DFT results

crystal; symmetry; method; bulk modulus B0 [GPa]
La3Cu3As4; I-43d; r2SCAN; 83